DFT results

Crystal & Symmetry & System & Functional & Result \\
\hline
CuIn4Se6 & P1, no. 1 & temperature: 300 & Boltzmann equation in r2SCAN & orientationally averaged κ_lat at 300 K from r2SCAN 0.78 W/mK; lattice thermal conductivity along the least conductive direction at 300 K (BTE, r2SCAN) 0.64 W/mK; ratio of largest to smallest principal lattice thermal conductivity at 300 K from the phonon Boltzmann equation at the r²SCAN level 1.35; mean fractional phonon linewidth at T = 300 K from r²SCAN Boltzmann transport calculations 2.99 %; relative coherence contribution to the lattice thermal conductivity at 300 K (BTE, r2SCAN) 17.52 % \\
Ta2WTc & Fm-3m, no. 225 & - & DFT (r2SCAN) & atomic volume 16 A^3/atom \\
Ra3AlN3 & P63/m, no. 176 & - & DFT (r2SCAN) & D_calc 6.75 g/cc; energy above the lowest-energy combination of other phases 64 meV per atom; cohesive energy of the solid 3.88 eV atom⁻¹ \\
Rb2PbZnS4 & I-42m & - & DD-r2SCANH with spin-orbit coupling & Eg^dir − Eg (DD-r2SCANH) 0.06 eV \\
(110)-oriented beta-NaFeO2-type MgSiN2 surface & - & - & r2SCAN+rVV10 & surface formation energy 2.3 J m-2 \\
Li2BeSiS4 & I-42m, no. 121 & - & hybrid DFT (HSE06) & theoretical band gap Eg 3.7 eV \\
AuS3O9F3 & P21/c, no. 14 & - & derived from the Bethe-Salpeter equation (on r2SCAN's bands) and from G0W0 with the Bethe-Salpeter equation (from r2SCAN) & ΔEST/ES 15 % \\
GeSi5 & P-3m1, no. 164 & - & r2SCAN+rVV10 & modulus of rigidity (G) 67 GPa; modulus of elasticity 162 GPa \\
Bi3SbTe6 & P21/m, no. 11 & - & r2SCAN+rVV10 & net spin moment 0.0 μB per atom \\
HfBi & Cmcm & - & DFT (r2SCAN) & atomic volume 25 A^3/atom \\
ScTa2S6 & P-31m & (10-12) surface & r2SCAN+rVV10 & surface formation energy 0.4 J m-2 \\
Ac2Ge2O7 & P21/c, no. 14 & - & hybrid DFT (HSE06) & theoretical direct band gap 5.51 eV; theoretical band-gap energy (incl. SOC) 5.41 eV \\